Computed values

AgCuAl2Te4 (I-4), +1% equibiaxial strain in (100) by r²SCAN → static relative permittivity 10.0